{"formula": "BaNi2F6", "sg": "P-31m", "xc": "r2SCAN+rVV10", "maximum local moment m_max [μ_B]": 1.72, "magnetisation μ_0M [T]": 0.35, "FM stabilisation energy against the most favourable competing order [meV per magnetic atom]": 0.0}
{"formula": "ReNF₄", "sg": "P1, No. 1", "xc": "r2SCAN+rVV10", "calculated lowest direct bandgap [eV]": 2.18}
{"formula": "ZnCu₂O₄", "sg": "I4₁/a, No. 88", "xc": "DFT (r2SCAN)", "crystallographic density D_x [g/cc]": 5.98, "formation energy with respect to competing phases [meV atom⁻¹]": 79, "cohesive energy E_c [eV/atom]": 3.80}
{"formula": "Ni₂Ta₂BP", "sg": "P2₁/m, No. 11", "xc": "DFT (PBE)", "formation enthalpy [eV/atom]": -0.7}
{"formula": "TaLi₃Te₄", "sg": "P4̄3m, No. 215", "xc": "hybrid DFT (HSE06)", "calculated lowest direct bandgap [eV]": 2.79}
{"formula": "NbBaCsO₄", "sg": "Cmcm, No. 63", "xc": "DFT (PBE)", "calculated energy gap [eV]": 4.0}
{"formula": "FeCuAgNaO₄", "sg": "P3m1, No. 156", "xc": "r2SCAN+U", "crystallographic density D_x [g/cc]": 5.82, "formation energy with respect to competing phases [meV atom⁻¹]": 16}
{"formula": "alpha-germanium(II) telluride", "sg": "R3m, No. 160", "experimental value": "formation enthalpy = -33.5 kJ/mol", "xc": "DFT (LDA)", "formation enthalpy [eV/atom]": -0.1}